Simulation summary

Calculations on Zr$_5$Sn$_3$Si (P6$_3$/mcm) with r²SCAN+D3(BJ) yield a near-Fermi-level density of states (DOS, window half-width ≈ 0.4 eV) of 0.541 states/eV per atom.